First-principles data

| Crystal | Case | Theory | Remark | Result |
|---|---|---|---|---|
| native copper oxide modeled as Cu2O(100) with 5.6 bridging OH nm⁻² | reaction Ru(tmm)(CO)3 → Ru(tmm)(CO)2* + CO (Ru(tmm)(CO)3 = tricarbonyl(trimethylenemethane)ruthenium) at a full inhibitor layer of bis(dimethylamino)dimethylsilane (bound by SiMe2(NMe2)2 + H* → SiC4H12N* + C2H7N; 1.4 per nm²), 1.43 nm² cell | r2SCAN+rVV10 | - | Bader charge of the reacting O atom at the transition state -1.19 e; Bader charge of the reacting Ru atom at the transition state 0.82 e; Bader charge of the reacting C atom at the transition state 1.01 e |
| amorphous SiO2 with 4.1 OH/nm² | reaction O-H* + Mo(NtBu)2(NMe2)2 → O-Mo(NtBu)2(NMe2)* + HNMe2 (Mo(NtBu)2(NMe2)2 = bis(tert-butylimido)bis(dimethylamido)molybdenum) at a full inhibitor layer of butylphosphonic acid (bound by BuPO3H2 + OH* → PC4H10O3* + H2O; 3.4 per nm²), less one molecule per cell,, 1.45 nm² cell | r2SCAN+rVV10 | one patch of a glass that a learned potential made; the slab has a lower form | Bader charge of the reacting O atom at the transition state -1.59 e; Bader charge of the reacting H atom at the transition state 0.46 e; Bader charge of the reacting Mo atom at the transition state 2.26 e; Bader charge of the reacting N atom at the transition state -1.13 e |
| amorphous Al2O3 with 7.2 OH/nm² | reaction O-H* + MoCl5 → O-MoCl4* + HCl at a full inhibitor layer of butyltrihydroxysilane (bound by Si(nBu)(OH)3 + OH* → SiC4H11O3* + H2O; 3.6 per nm²), less one molecule per cell,, 1.11 nm² cell | r2SCAN+rVV10 | an unconfirmed saddle; one patch of a glass that a learned potential made; the reference layer relaxed to a lower form; the slab has a lower form | Bader charge of the reacting O atom at the transition state -0.92 e; Bader charge of the reacting H atom at the transition state 0.52 e; Bader charge of the reacting Mo atom at the transition state 2.22 e; Bader charge of the reacting Cl atom at the transition state -0.53 e |
| clean a-InGaZnO4 | etch step CHF3(g) → CHF2 (on 1 O) + F (on 1 Ga) (CHF3 breaking its C-F bond), 1.16 nm² cell | r2SCAN+rVV10 | one patch of a glass that a learned potential made | Bader charge of the reacting O atom at the transition state -1.23 e; Bader charge of the reacting Ga atom at the transition state 1.99 e; Bader charge of the reacting C atom at the transition state 1.71 e; Bader charge of the reacting F atom at the transition state -0.74 e |
| amorphous HfO2 with 6.7 OH/nm² | reaction HfCp2Me2 → Hf(C5H5)2Me* + Me* (HfCp2Me2 = bis(cyclopentadienyl)dimethylhafnium), 1.19 nm² cell | r2SCAN+rVV10 | one patch of a glass that a learned potential made | Bader charge of the reacting O atom at the transition state -1.30 e; Bader charge of the reacting C atom at the transition state -0.56 e |
| amorphous TiO2 with 4.1 OH/nm² | reaction MoCl5 → MoCl4* + Cl* at a full inhibitor layer of aniline (bound by aniline + OH* → C6H6N* + H2O; 2.7 per nm²), less one molecule per cell,, 1.46 nm² cell | r2SCAN+rVV10 | one patch of a glass that a learned potential made | Bader charge of the reacting O atom at the transition state -1.16 e; Bader charge of the reacting Ti atom at the transition state 2.26 e; Bader charge of the reacting Mo atom at the transition state 2.07 e; Bader charge of the reacting Cl atom at the transition state -0.53 e |